[r2SCAN meta-GGA] BeCaSnSiP4 (I-4, #82): softest optical mode frequency at q = 0 (negative if unstable) = 94.43 1/cm, average electronic part of the relative permittivity = 9.179, directionally averaged long-wavelength refractive index = 3.030
[TM] Li3PSe4 (I-42m, #121): average volume per atom = 22.3 Å³ per atom